We ran r²SCAN on Li3USn2Se6 [C2/m, no. 12] and found that its hole band mass in a direction inclined at 2° to [100] is 0.49 m0, its b-axis hole mass m_h,b is 0.68 m0 and its effective mass of holes at 2° to the ab-plane normal is 3.0 m0.
We ran r²SCAN+rVV10 on Rb2SnI2Br4 [I4/mmm, no. 139] and found that its hole effective mass m_h* in the (001) plane is 1.9 m0 and its effective mass of holes in the c direction is 0.66 m0.
When K2Ag2SiS4 [Fddd, no. 70] is calculated with r²SCAN, the effective mass of holes in the c direction is 0.57 m0, the b-axis hole mass m_h,b is 2.2 m0 and the a-axis hole mass m_h,a is 3.5 m0.
We ran r²SCAN on Cs2KNp3O12 [R-3m, no. 166] and found that its hole effective mass m_h* in the (001) plane is 4.5 m0 and its effective mass of holes in the c direction is 12 m0.
We ran r²SCAN+U on NbV2O6 [P1, no. 1] and found that its hole effective mass at 11° from the normal to the bc plane is 12 m0, its effective mass of holes at 6° to the ab-plane normal is 36 m0 and its m_h* (7° from b) is 47 m0.
We ran r²SCAN+rVV10 on RbNpI4 [P-1, no. 2] and found that its effective hole mass 13° away from the [110] direction is 2.3 m0 and its effective hole mass 19° away from the [1−10] direction is 4.2 m0.
When C22H24O2 [P-1] is calculated with r²SCAN+rVV10, the b-axis hole mass m_h,b is 5.2 m0.
When CsSb2F7 [C2/c] is calculated with r²SCAN, the effective mass of holes in the c direction is 2.3 m0, the b-axis hole mass m_h,b is 2.7 m0 and the a-axis hole mass m_h,a is 8.2 m0.
We ran r²SCAN+rVV10 on C24H26N6O4 [P-1, no. 2] and found that its a-axis hole mass m_h,a is 4.2 m0.
We ran r²SCAN+rVV10 on Rb2ZrIBr5 [I4mm, no. 107] and found that its hole effective mass m_h* in the (001) plane is 1.8 m0 and its effective mass of holes in the c direction is 0.67 m0.
When Na3CrO4 [P21] is calculated with r²SCAN+U, the b-axis hole mass m_h,b is 4.8 m0 and the effective hole mass 4° away from the [101] direction is 11 m0.
When RbNaGa2Cl8 [R-3, no. 148] is calculated with r²SCAN+rVV10, the hole effective mass m_h* in the (001) plane is 13 m0 and the effective mass of holes in the c direction is 15 m0.
We ran r²SCAN+rVV10 on Cu2MoSe4 [P-42m, no. 111] and found that its hole effective mass m_h* in the (001) plane is 0.95 m0 and its effective mass of holes in the c direction is 1.1 m0.
We ran r²SCAN on CsSrGaF6 [P312] and found that its hole effective mass m_h* in the (001) plane is 11 m0 and its effective mass of holes in the c direction is 7.4 m0.
We ran r²SCAN+rVV10 on AgAu3S2 [R-3m, no. 166] and found that its hole effective mass m_h* in the (001) plane is 0.87 m0 and its effective mass of holes in the c direction is 1.3 m0.
When SrTi2O5 [C2, no. 5] is calculated with r²SCAN, the b-axis hole mass m_h,b is 1.8 m0 and the effective mass of holes in the c direction is 13 m0.
When CsRuSe2 [C2/c, no. 15] is calculated with r²SCAN+rVV10, the effective hole mass 6° away from the [101] direction is 1.2 m0, the effective hole mass 14° away from the [10−1] direction is 1.6 m0 and the b-axis hole mass m_h,b is 2.9 m0.
When K4AgBr5 [I4, no. 79] is calculated with r²SCAN+rVV10, the hole effective mass m_h* in the (001) plane is 45 m0 and the effective mass of holes in the c direction is 0.79 m0.
When Sr2PbUS6 [R3, no. 146] is calculated with r²SCAN+rVV10, the hole effective mass m_h* in the (001) plane is 1.2 m0 and the effective mass of holes in the c direction is 0.81 m0.
We ran r²SCAN+rVV10 on C7H10ClN3O3S [P-1] and found that its hole band mass in a direction inclined at 5° to [100] is 1.9 m0 and its effective hole mass at 10 degrees from the direction perpendicular to the a–c plane is 3.2 m0.
We ran r²SCAN+rVV10 on YAs3S6 [P2_1/m, no. 11] and found that its b-axis hole mass m_h,b is 1.1 m0, its effective hole mass m_h parallel to [101] is 1.4 m0 and its effective hole mass m_h parallel to [10−1] is 5.8 m0.
When Ag2TiSnS4 [Pmn2_1, no. 31] is calculated with r²SCAN, the a-axis hole mass m_h,a is 0.64 m0, the b-axis hole mass m_h,b is 2.1 m0 and the effective mass of holes in the c direction is 9.0 m0.
When FrSc(CO3)2 [C2/c] is calculated with r²SCAN, the b-axis hole mass m_h,b is 3.0 m0 and the a-axis hole mass m_h,a is 3.3 m0.
We ran r²SCAN on FrSiH3 [Pnma, no. 62] and found that its effective mass of holes in the c direction is 0.99 m0, its b-axis hole mass m_h,b is 1.1 m0 and its a-axis hole mass m_h,a is 1.1 m0.
We ran r²SCAN+rVV10 on C4H26B14N4O26 [P-1, no. 2] and found that its effective hole mass 3° away from the [110] direction is 8.8 m0.
When Fe(CO3)(SO4) [P-1, no. 2] is calculated with r²SCAN+U+rVV10, the hole band mass in a direction inclined at 11° to [100] is 12 m0 and the effective hole mass 19° away from the [1−11] direction is 28 m0.
When Ag2Mo2O7 [C2/m, no. 12] is calculated with r²SCAN, the effective mass of holes at 21° to the ab-plane normal is 1.1 m0, the b-axis hole mass m_h,b is 5.3 m0 and the effective hole mass 11° away from the [10−1] direction is 11 m0.
We ran r²SCAN+rVV10 on Cs3CaGe2Br9 [P-3m1, no. 164] and found that its hole effective mass m_h* in the (001) plane is 0.69 m0 and its effective mass of holes in the c direction is 0.46 m0.
We ran r²SCAN on Ba2Cu2O5 [Pna2_1, no. 33] and found that its effective mass of holes in the c direction is 7.5 m0, its b-axis hole mass m_h,b is 14 m0 and its a-axis hole mass m_h,a is 24 m0.
When C11H15ClN4O2 [P-1, no. 2] is calculated with r²SCAN+rVV10, the m_h* (4° from b) is 3.0 m0, the hole mass 18° off the c-axis is 7.3 m0 and the hole effective mass at 13° from the normal to the bc plane is 11 m0.
We ran r²SCAN on LiTlUS3 [Cmcm, no. 63] and found that its a-axis hole mass m_h,a is 3.3 m0, its effective mass of holes in the c direction is 6.6 m0 and its b-axis hole mass m_h,b is 15 m0.
When C18H14N2O4 [P-1, no. 2] is calculated with r²SCAN+rVV10, the effective hole mass 4° away from the [111] direction is 2.7 m0, the hole band mass in a direction inclined at 21° to [100] is 12 m0 and the effective hole mass 18° away from the [01−1] direction is 26 m0.